Calculated properties

Formula, Symmetry, Case, Method, Remark, Result
C, Fd-3m, Al on C's site next to O on C's site, HSE, -, net spin magnetic moment ms at defect charge +1 0 μB; net spin magnetic moment ms at defect charge 0 1 μB; net spin magnetic moment ms at defect charge -1 0 μB; net spin magnetic moment ms at defect charge -2 1 μB
monoclinic HfO2, P21/c, vacancy of Hf next to interstitial H, HSE, -, net spin magnetic moment ms at defect charge -1 0 μB; net spin magnetic moment ms at defect charge -3 0 μB
alpha-aluminium oxide, -, O–Ga complex (O_i–Ga_Al), HSE, some electrons of Ga_Al–O_i(-4) may be the host's own; Ga_Al–O_i(-4) may not be converged, net spin magnetic moment ms at defect charge -4 0 μB
zinc-blende Si0.5Ge0.5, -, "P–As complex (P_Si–As_Si), alloy with ordered site occupancy", HSE, As_Si–P_Si can rearrange into a lower defect, net spin magnetic moment ms at defect charge +2 0 μB
InGaZnO4, P2/m, "Sn on In's site next to a vacancy of Ga, an ordered alloy", HSE, the host may rearrange around Sn_In–v_Ga(+1), net spin magnetic moment ms at defect charge +1 1 μB
wurtzite AlN, P63mc, Ti on Al's site, HSE, -, net spin magnetic moment ms at defect charge +1 0 μB; net spin magnetic moment ms at defect charge 0 1 μB; net spin magnetic moment ms at defect charge -1 2 μB
hexagonal lanthanum(III) oxide, P-3m1, Y incorporated on the La sublattice (Y_La), HSE, -, net spin magnetic moment ms at defect charge +1 1 μB; net spin magnetic moment ms at defect charge 0 0 μB
alpha-quartz germanium oxide, P3121, H–Hf complex (H_i–Hf_Ge), HSE, -, net spin magnetic moment ms at defect charge +1 0 μB